Calculated properties

| crystal | system | method | remark | ⁷¹Ga NMR quadrupolar coupling parameter C_Q [MHz] | electric field gradient asymmetry parameter |
|---|---|---|---|---|---|
| InGaZnO4 (amorphous, low density, 5.53 g/cm³) | Ga atom (bonded to 4 O; 4.00 Å from the defect) at an O vacancy holding one H (charge +1; as H on metal; the missing O was bonded to 1 Ga and 2 Zn; nearest metals Ga at 1.7 Å, Zn at 2.0 Å, Ga at 3.0 Å, Zn at 3.1 Å and Ga at 3.7 Å) | r²SCAN | such values missed their lab check; a learned potential made the glass | 31.8 | 0.60 |